Calculated properties

Within DFT (r2SCAN), vanadium at the Si position in CdCuAgSiTe4 (I-4, tetragonal) (1 in 5) is found to have a M_tot per cell of 1 μB and a largest atomic spin magnetic moment of 1.718 μB.
Within DFT (r2SCAN), NaBC (P-6m2, hexagonal) is found to have a stiffness matrix element C44 of 51.89 GPa, a ν (Hill average) of 0.179, a polycrystalline longitudinal sound velocity of 10.57 km/s, a S-wave velocity of the polycrystalline material of 6.606 km/s and a Debye temperature from elastic constants of 1024 K.
Within PET-OMat-S (machine-learned potential), the (100) surface of Rb5Cl4I (C2/m) (13.7 Å film) is found to have an E_surf of 0.20 J m-2.
Within SevenNet-0 (machine-learned potential), Ag3Gd3Si2Ge (P-62m, hexagonal) is found to have a stiffness matrix element C44 of 36.56 GPa, a highest Gamma-point phonon wavenumber of the calculated cell of 243.6 1/cm, an E_mix (ref. GdAgSi and GdAgGe, both P-62m) of 4.891 meV atom⁻¹, a ν (Hill average) of 0.332, a polycrystalline longitudinal sound velocity of 3.887 km/s and a S-wave velocity of the polycrystalline material of 1.951 km/s.
Within v2-sregTM, V4Al5Ga (P-1) is found to have a density of states within about 0.4 eV of the Fermi energy of 0.464 states/eV per atom.
the Sr-La-Al compound SrLa3Al8 (Cm, monoclinic) was studied in hybrid DFT (HSE06), where its density of states within about 0.4 eV of the Fermi energy equals 0.469 states/eV per atom.
A (11-20) thin film of Zr4GeC2As (about 8 Å thick, with Ti for the outermost Zr) was studied in DFT-PBEsol, where its average nearest-neighbor distance ⟨d_NN⟩ equals 2.271 angstrom, its separation of the outermost nuclei along the surface normal equals 7.019 angstrom and its d_NN between a substituted site and the rest of the film equals 2.070 angstrom.
A sheet of SnZnS2 (Cm) (1 layer) was studied in r2SCAN+D3(BJ), where its ΔH_f equals -0.50 eV atom⁻¹.
A (11-20) slab of PdCsO6I (P312, trigonal) (10.3 Å film) was studied in rev-vdW-DF2, where its calculated smallest direct gap equals 0.347 eV.
Within DFT (r2SCAN), Sn at the Ga position in barium rhodium gallium arsenide (BaRh2GaAs) (I4mm, tetragonal) (1 in 5) is found to have a substitutional energy of 0.47 eV.
A neutral Ca vacancy defect in strontium calcium iridium silicide (SrCaIr2Si2) (P4mm, tetragonal) (24-atom cell) was studied in OFR2, where its density of states within about 0.4 eV of the Fermi energy equals 0.476 states/eV per atom.
the V-Ag-Ga compound VAgGa (P4/nmm, tetragonal) was studied in DFT-PBEsol, where its density of states within about 0.4 eV of the Fermi energy equals 0.479 states/eV per atom.
Within DFT (r2SCAN), cobalt palladium antimonide (CoPdSb2) (P-3m1, trigonal) is found to have a density of states within about 0.4 eV of the Fermi energy of 0.576 states/eV per atom.
Within HISS, a neutral O vacancy (site 4 of 4) in Zr2TiGeO8 (P1) (36-atom cell) is found to have a calculated widest gap in the density of states around E_F of 3.663 eV and a calculated highest occupied to lowest unoccupied eigenvalue gap of 1.894 eV.
Ti6NiAg3Al2 (I4mm) was studied in GAM (remark: doubtful: it includes the strain energy of another functional's geometry), where its E_mix (ref. Ti3Ni2Al and Ti3Ag2Al, both P4/mmm) equals 37.59 meV atom⁻¹.
Within r2SCAN+D3(BJ), a (100) slab of GaIn2AsSb2 (I-4m2, tetragonal) (4.4 Å film) (remark: doubtful: it includes the strain energy of another functional's geometry) is found to have an E_surf of 0.52 J m-2.